Simulation summary

formula; space group; case; theory; result
actinium cadmium bismuth oxide AcCd2BiO6; R3; -; DFT-HSE06; calculated HOMO-LUMO gap 2.186 eV
strontium copper fluoride Sr2CuF6; Cmce; neutral v_F (3-fold site), 36-atom supercell; DD-r²SCANH; "calculated HOMO-LUMO gap 5.699 eV; total magnetization of the cell 3 Bohr magnetons; largest single-site spin moment (m_max) 0.886 Bohr magnetons"